DFT results

We ran r2SCAN on BeCu₂GeSe₄ (#82) and found that its volume is 20.3 Å³/atom.
When W₃Sc₂Li₂TeO₁₆ (#3) is calculated with r2SCAN, the volume is 11.3 Å³/atom.
When In₂GeTe₆ (#15) is calculated with r²SCANh, the volume is 41.0 Å³/atom.
When Re3Al2Si4 (Fmmm) is calculated with r2SCAN, the volume is 13.3 Å³/atom.
When Ru₃B₂ (#189) is calculated with r2SCAN, the volume is 10.8 Å³/atom.
We ran r2SCAN on Au₂Mo₃N₂ (#194) and found that its volume is 12.9 Å³/atom.
We ran HSE06 on SnBeCuLiS₄ (#82) and found that its volume is 19.0 Å³/atom.
We ran r²SCAN+rVV10 on Y₃CsTe₄ (#160) and found that its volume is 33.7 Å³/atom.
When filled skutterudite Pt₄EuGe₁₂ is calculated with r2SCAN, the volume is 19.1 Å³/atom.
We ran r²SCAN+rVV10 on Al₃In₃SiS₈ (#5) and found that its volume is 23.6 Å³/atom.
We ran r2SCAN on Pt₂NiTa (#139) and found that its volume is 14.5 Å³/atom.
When HfSc₃CN₄ (#65) is calculated with r2SCAN, the volume is 13.9 Å³/atom.